BaCrF4 (I4/mcm) / r2SCAN+U / E_form -3.46 eV atom⁻¹
BaAg2GeS4 (I-42m) / DFT (r2SCAN) / E_form -0.93 eV atom⁻¹
SnGaIrEu (Amm2) / DFT (r2SCAN) / E_form -0.66 eV atom⁻¹
Ba3Si4B4O17 (C2/c) / DFT (r2SCAN) / E_form -3.01 eV atom⁻¹
SnO (P63cm) / optB86b-vdW / E_form -1.29 eV atom⁻¹; vs experiment: SnO (tetragonal, P4/nmm): formation enthalpy -286.8 kJ/mol (298.15 K)
NbPSe (Immm) / r2SCAN+rVV10 / E_form -0.86 eV atom⁻¹
MnCo2C (Cmcm) / DFT (r2SCAN) / E_form 0.22 eV atom⁻¹
ReTiBa2O6 (P21/m) / r2SCAN+U / E_form -2.75 eV atom⁻¹
ordered Hg0.5Cd0.5O (Cm) / DFT (r2SCAN) / E_form -0.83 eV atom⁻¹
Hg3Pt2Cs (P6/mmm) / r2SCAN+rVV10 / E_form -0.20 eV atom⁻¹
MnNi3Li2O8 (R-3m) / DFT (r2SCAN) / E_form -1.56 eV atom⁻¹
MnCoSm2O6 (P21/c) / r2SCAN+U / E_form -2.84 eV atom⁻¹
AuPtCr2 (Pmmm) / DFT-PBE / E_form -0.12 eV atom⁻¹
cryolite (AlNa3F6) / DFT (r2SCAN) / E_form -3.40 eV atom⁻¹; vs experiment: formation enthalpy -3317 kJ/mol (monoclinic, 298.15 K)
Sn3Rh3Sc2 (P63/mcm) / DFT (r2SCAN) / E_form -0.68 eV atom⁻¹
ordered NiSe0.5S0.5 (P-6m2) / DFT (r2SCAN) / E_form -0.40 eV atom⁻¹